First-principles data

formula  system  functional  remark  activation barrier (from the start of the path) [eV]  transition-state energy (relative to the separated reactants) [eV]
(101)-oriented alpha-cristobalite SiO2 with a silanol number of 4.9 OH/nm2 (all single silanols)  reaction O-SiHCl2* + OH → O-SiCl2* + H2O (hydrogen abstraction by a radical; following O-H* + SiHCl3 → O-SiHCl2* + HCl; the grafted Si is bonded to one O of the surface), cell area 1.63 nm²  HSE06-D3(BJ)//r2SCAN+rVV10 with a ωB97M-V cluster correction  not checked against measurements; a higher saddle may lie on the way; depends by tenths of an eV on whether the radical is hydrogen-bonded; depends on whether the radical takes a hydrogen bond; the saddle covers only a later part of the step  1.32  -0.24